SiI$_3$N(CH$_3$)$_2$* → SiI$_2$N(CH$_3$)$_2$* + I* on Si-terminated HfSi(210) (b < c < a) / RPBE//rev-vdW-DF2 (remark: it probably has a faster way to split; further bonds break past the saddle) / E$_{TS}$ − E(gas-phase reactant): -0.65 eV
the reaction HCOOH* → HCO* + OH* on Rh(211) precovered with 1.7 (MeCp) per nm², 1.78 nm² cell / optB88-vdW//rev-vdW-DF2 (remark: the same calculation in rev-vdW-DF2 missed its lab check on clean surfaces' barriers; the layer has a lower arrangement that the search missed; any barrier to entering the layer is left out) / E$_{TS}$ − E(gas-phase reactant): -0.56 eV
the reaction HCOOH* → HCOO* + H* on Mo(321) precovered with 10.8 F per nm², 1.11 nm² cell / r2SCAN+rVV10//rev-vdW-DF2 (remark: the same calculation in rev-vdW-DF2 missed its lab check on clean surfaces' barriers; any barrier to entering the layer is left out) / E$_{TS}$ − E(gas-phase reactant): -0.09 eV
the reaction chd* → cyclo[CH2CHCHCHCHCH]* + H* on Ru(0001) precovered with 2.0 CH2CHCHCH2 per nm², 1.02 nm² cell, chd: 1,3-cyclohexadiene / r2SCAN+rVV10//rev-vdW-DF2 (remark: the same calculation in rev-vdW-DF2 missed its lab check on clean surfaces' barriers; the barrier may be too high, as the path starts above the reactants' lowest state; any barrier to entering the layer is left out) / E$_{TS}$ − E(gas-phase reactant): -1.91 eV
reaction Hf(CH3)2Cp2* → Hf(CH3)2(Cp)* + (Cp)* on Hf/N-terminated HfN(100) / rev-vdW-DF2 (remark: this method missed its lab check; the saddle is mainly another motion than the bond's breaking) / E$_{TS}$ − E(gas-phase reactant): -0.08 eV
reaction Rh(CH2CHCH2)(CO)2* → Rh(CO)2* + CH2CHCH2* on Si-terminated MnP-type RhSi(011) (axes b < a < c) precovered with 7.6 I per nm², slab cell with a surface area of 1.58 nm² / optB88-vdW//rev-vdW-DF2 (remark: the same calculation in rev-vdW-DF2 missed its lab check on clean surfaces' barriers; the surface itself rearranges; the layer rearranges into a higher form than its reference, and a lower one may exist; only an estimate, as no saddle converged) / E$_{TS}$ − E(gas-phase reactant): 1.85 eV
reaction NiCp(NO)* → Ni(cyclo[CCHCHCHCH])(NO)* + H* on Ni/Si-terminated NiSi(111) precovered with 4.3 I per nm², slab cell with a surface area of 1.16 nm² / optB88-vdW//rev-vdW-DF2 (remark: the same calculation in rev-vdW-DF2 missed its lab check on clean surfaces' barriers; the barrier may be too high, as the path starts above the reactants' lowest state; the layer rearranges into a higher form than its reference, and a lower one may exist) / E$_{TS}$ − E(gas-phase reactant): -0.01 eV / change in apparent activation energy relative to the clean surface, both measured from the gas phase: 1.09 eV
elementary step AlH(CH$_3$)$_2$* ⟶ AlH(CH$_3$)* + CH$_3$* on Al$_3$Ti(110) (Al termination) precovered with 3.6 N(CH$_3$)$_2$/nm², slab cell with a surface area of 1.4 nm² / r2SCAN+rVV10//rev-vdW-DF2 (remark: the same calculation in rev-vdW-DF2 missed its lab check on clean surfaces' barriers; the saddle has no imaginary mode on a rigid slab; the layer rearranges into a higher form than its reference, and a lower one may exist; any barrier to entering the layer is left out; the top lies below the separated reactants or products) / E$_{TS}$ − E(gas-phase reactant): -1.29 eV
reaction SiCl4* → SiCl3* + Cl* on Si-terminated PtSi(011) (axes b < a < c) precovered with 3.8 CH2CHCH2 per nm², slab cell with a surface area of 1.58 nm² / RPBE//rev-vdW-DF2 (remark: the barrier may be too high, as the path starts above the reactants' lowest state; the barrier may be too low, as DFT didn't follow the whole path) / E$_{TS}$ − E(gas-phase reactant): 1.18 eV
the reaction Ni(CH2CHCH2)2* → Ni(CH2CHCH2)(CH2CCH2)* + H* on Ni-terminated δ-Ni2Si(100) (axes b < a < c) precovered with 2.9 N(CH3)2 per nm², 1.05 nm² cell / optB88-vdW//rev-vdW-DF2 (remark: the same calculation in rev-vdW-DF2 missed its lab check on clean surfaces' barriers; the layer rearranges into a higher form than its reference, and a lower one may exist) / E$_{TS}$ − E(gas-phase reactant): -0.39 eV
elementary step Ir(acac)3* → Ir(CH$_3$C(O)CC(CH$_3$)O)(acac)2* + H* on Ir(111) with 3.1 C$_2$H$_5$ nm⁻² preadsorbed, 1.61 nm² cell, acac: acetylacetonate / r2SCAN+rVV10//rev-vdW-DF2 (remark: the same calculation in rev-vdW-DF2 missed its lab check on clean surfaces' barriers; the barrier may be too high, as the path starts above the reactants' lowest state; any barrier to entering the layer is left out) / E$_{TS}$ − E(gas-phase reactant): -1.45 eV
Cl loss from Si$_2$Cl$_6$* to form SiCl$_2$SiCl$_3$* and Cl* on the Si-terminated (111) facet of C54-type TiSi$_2$ already bearing 8.8 Br adatoms per nm², slab cell with a surface area of 1.36 nm² / r2SCAN+rVV10//rev-vdW-DF2 (remark: the same calculation in rev-vdW-DF2 missed its lab check on clean surfaces' barriers; the layer has a lower arrangement that the search missed; the barrier may be too high, as the path starts above the reactants' lowest state; the surface itself rearranges; counts from the reactant's rearranged layer; the top may be too high, as its layer is in a higher form than the reactant's; the search may have missed a lower arrangement of the layer; may include a further rebuilding of the surface; the layer is metastable; the barrier may be too low, as DFT didn't follow the whole path) / E$_{TS}$ − E(gas-phase reactant): 3.01 eV
the reaction Si3H8* → SiH3SiH2SiH2* + H* on Si-terminated NbSi2(10-12) precovered with 16.3 F per nm², 1.53 nm² cell / RPBE//rev-vdW-DF2 (remark: the layer has a lower arrangement that the search missed; the barrier may be far too high, as the path may not begin at the reactant's lowest pose; the surface itself rearranges; counts from the reactant's rearranged layer; the top may be too high, as its layer is in a higher form than the reactant's; may include a further rebuilding of the surface) / E$_{TS}$ − E(gas-phase reactant): 3.06 eV
reaction Mo((CH3)3CN)2(N(CH3)2)2* → Mo(CH3C(CH2)(CH3)N)((CH3)3CN)(N(CH3)2)2* + H* on Si-terminated tetragonal MoSi2(112) precovered with 4.8 Cl per nm², slab cell with a surface area of 1.65 nm² / RPBE//rev-vdW-DF2 (remark: the surface itself rearranges; the layer rearranges into a higher form than its reference, and a lower one may exist) / E$_{TS}$ − E(gas-phase reactant): 5.13 eV
surface step AlH(CH$_3$)$_2$(ads) → AlH(CH$_3$)(ads) + CH$_3$(ads) on Al/Rh-terminated RhAl(110) with a preadsorbed F coverage of 11.9 nm⁻², slab cell with a surface area of 1.01 nm² / r2SCAN+rVV10//rev-vdW-DF2 (remark: the same calculation in rev-vdW-DF2 missed its lab check on clean surfaces' barriers; the layer has a lower arrangement that the search missed; the surface itself rearranges; may include a further rebuilding of the surface) / E$_{TS}$ − E(gas-phase reactant): -3.37 eV
the reaction AlI3* → AlI2* + I* on Al-terminated θ-CuAl2(001) precovered with 15.7 Al per nm², 1.46 nm² cell / RPBE//rev-vdW-DF2 / E$_{TS}$ − E(gas-phase reactant): -0.91 eV
dissociation of adsorbed SiHCl$_3$ into adsorbed SiCl$_3$ and adsorbed H on the Si-terminated (011) surface of IrSi (b < a < c setting) precovered with 7.6 Si per nm², slab cell with a surface area of 1.57 nm² / RPBE//rev-vdW-DF2 / E$_{TS}$ − E(gas-phase reactant): 0.67 eV / change in apparent activation energy relative to the clean surface, both measured from the gas phase: 0.27 eV
Al(C$_2$H$_5$)$_3$* → Al(C$_2$H$_5$)$_2$* + C$_2$H$_5$* over IrAl(110) terminated by Al and Ir, PF$_3$ precoverage 2.9 nm⁻², slab cell with a surface area of 1.02 nm² / optB88-vdW//rev-vdW-DF2 (remark: the same calculation in rev-vdW-DF2 missed its lab check on clean surfaces' barriers; the barrier may be far too high, as the path may not begin at the reactant's lowest pose; the saddle has no imaginary mode on a rigid slab) / E$_{TS}$ − E(gas-phase reactant): -1.02 eV
RuF5* → RuF4* + F* on CsCl-type RuSi(110), Ru/Si termination, 7.2 CH3 per nm² precoverage, 0.97 nm² of surface per periodic cell / optB88-vdW//rev-vdW-DF2 (remark: the same calculation in rev-vdW-DF2 missed its lab check on clean surfaces' barriers; the saddle has no imaginary mode on a rigid slab; the surface itself rearranges; the layer rearranges into a higher form than its reference, and a lower one may exist; the saddle is mainly another motion than the bond's breaking) / E$_{TS}$ − E(gas-phase reactant): -2.44 eV / change in apparent activation energy relative to the clean surface, both measured from the gas phase: 1.34 eV
MoO$_2$Br$_2$* → MoO$_2$Br* + Br* on O-precovered, Si-terminated Mo$_3$Si(110) (11.8 O/nm²), slab cell with a surface area of 1.35 nm² / optB88-vdW//rev-vdW-DF2 (remark: the same calculation in rev-vdW-DF2 missed its lab check on clean surfaces' barriers; the layer has a lower arrangement that the search missed; the saddle has no imaginary mode on a rigid slab; the surface itself rearranges; the layer rearranges into a higher form than its reference, and a lower one may exist; any barrier to entering the layer is left out) / E$_{TS}$ − E(gas-phase reactant): -2.01 eV
the reaction CoCp2* → Co(cyclo[CCHCHCHCH])(Cp)* + H* on Co/Si-terminated CoSi(100) precovered with 5.1 CH3 per nm², 1.56 nm² cell / RPBE//rev-vdW-DF2 (remark: any barrier to entering the layer is left out) / E$_{TS}$ − E(gas-phase reactant): 1.00 eV
reaction AlH2(EtCp)* → AlH2* + (EtCp)* on Al-terminated Ni2Al3(10-11) / RPBE//rev-vdW-DF2 (remark: the top lies below the separated reactants or products) / E$_{TS}$ − E(gas-phase reactant): -0.93 eV
SiH$_2$I$_2$* → SiHI$_2$* + H* on the Si-terminated TaSi$_2$(10$\bar{1}$2) surface with 7.9 CH$_3$O/nm² preadsorbed, slab cell with a surface area of 1.53 nm² / rev-vdW-DF2 (remark: this method missed its lab check on clean surfaces' barriers; the layer has a lower arrangement that the search missed; the surface itself rearranges; counts from the reactant's rearranged layer; the top may be too high, as its layer is in a higher form than the reactant's; the search may have missed a lower arrangement of the layer; may include a further rebuilding of the surface) / E$_{TS}$ − E(gas-phase reactant): 1.09 eV
reaction CO* → C* + O* on Al/Co-terminated CoAl(110) precovered with 6.6 O per nm², slab cell with a surface area of 0.91 nm² / optB88-vdW//rev-vdW-DF2 (remark: the same calculation in rev-vdW-DF2 missed its lab check on clean surfaces' barriers; any barrier to entering the layer is left out) / E$_{TS}$ − E(gas-phase reactant): -0.67 eV